Formula	System	Theory	Remark	Energy difference ΔE relative to the polar phase [meV per 4-atom cell]
an SnS-type monolayer of GeS	at +2% biaxial strain, in a form with no polar shift, on the polar form's lattice	DFT (PBEsol)	not checked against measurements	147.39